1. NbS (Fm$\bar{3}$m): PET-MAD-S 1.6 (machine-learned potential) energy relative to the NiAs-type phase 493.0 meV atom⁻¹